First-principles data

Crystal	System	Functional	Remark	Initial-state contribution to the O 1s core-level shift relative to the substrate peak [eV]
hydroxylated hexagonal La2O3(0001), with 10.0 OH per nm²	surface O atom (bonded to O and 5 La; 3.5 Å below the adsorbate-free surface's top heavy atom) beside reacted ClF3 (split into ClF2 (on La) and F (on La)), coverage 0.83 per nm²	r²SCAN ΔSCF on r²SCAN+rVV10 geometries	its lab check passed, but had no case like this; one of several forms of this termination; the surface is metastable, as it has a lower form; the substrate's O line converged slowly; other products may be lower	2.63
α-cristobalite SiO₂(101) with 4.9 Q³ silanols/nm²	O atom (in C5H5FeO3; bonded to 2 O) of the adsorbed product of the step O-Fe(C5H5)* + O3 → O-Fe(C5H5O3)* (earlier: FeCp2 binds at O-H and loses Cp as CpH), surface concentration Γ = 0.61 nm⁻²	r²SCAN ΔSCF on r²SCAN+rVV10 geometries	its lab check passed, but had no case like this; the product may have lower forms	2.74